Calculated properties

## gaseous HF, name: hydrogen fluoride
binary-encounter-Bethe (BEB) theory on Hartree-Fock orbitals with an ωB97M-V threshold results
remark: not checked against measurements
electron-impact TICS at 20 eV: 0.181 Å²
electron-impact TICS at 30 eV: 0.702 Å²
electron-impact TICS at 50 eV: 1.28 Å²
electron-impact TICS at 70 eV: 1.54 Å²
electron-impact TICS at 100 eV: 1.67 Å²
electron-impact TICS at 200 eV: 1.56 Å²